Calculated properties

the reaction CH3OH* → CH3O* + H* on Ru/Si-terminated CsCl-type RuSi(110) by harmonic transition-state theory on optB88-vdW//rev-vdW-DF2 (remark: the same calculation in rev-vdW-DF2 missed its lab check on barriers) => log10(kf/s⁻¹) at 200 °C 7.6, log10(kf/s⁻¹) at 300 °C 8.5, log10(kf/s⁻¹) at 400 °C 9.1, log10 of the backward rate constant in site⁻¹ s⁻¹ at 300 °C and unit coverages 4.1, log10 γ at 300 °C, γ = reaction probability per gas-surface collision -2.8
amorphous SiOCN with 11 at.% H (Si40O40N18C10H14 model), reaction Si-C + H2O → Si-OH + H-C of one molecule with one Si-C bond, one representative bond, r = 1.86 Å, attacked atom Si (neighbors O ×2, N ×1, C ×1), leaving atom C (neighbors H ×2, Si ×2, angles to the bond 109°/110°/112°) by r2SCAN on r2SCAN+rVV10 geometries (remark: the same calculation in r2SCAN+rVV10 missed its lab check on reaction energies; the glass is a bond-switching model) => energy of the product minus that of the free molecule plus the empty glass -0.07 eV
rutile TiO2/HfO2 (100) superlattice, 3/1 cation-layer period, stress-free, P2 symmetry by DD-PBE0 on r2SCAN+rVV10 geometries (remark: not checked against measurements) => calculated bandgap 3.49 eV
a free-standing (001) film of 2 cation layers cut from non-polar orthorhombic (Pbcn) HfO2, indexed on a 4.9 × 5.7 × 5.2 Å cell, bare by r2SCAN+rVV10 (remark: not checked against measurements; the film left that phase as it relaxed, and what it became depends on the search) => surface excess energy per unit area relative to the parent crystal, averaged over both sides 1.699 J m-2, E − E(bulk monoclinic P21/c) 1603.3 meV per cation, absolute difference in E_vac between the top and bottom surfaces 0.00 eV